Al-site Ba in GaAl₇N₈ (gallium aluminum nitride) [Cm] (ordered alloy, Wyckoff position 2a, coordinated by 4 N at an average distance of 1.90 Å) was studied in DFT (r2SCAN), where its nearest-neighbour Ba–N distance, charge state 0 equals 2.35 Å, its Δr(Ba) from the lattice site, q = 0 equals 0.19 Å, its nearest-neighbour Ba–N distance, charge state -1 equals 2.40 Å and its Δr(Ba) from the lattice site, q = -1 equals 0.12 Å.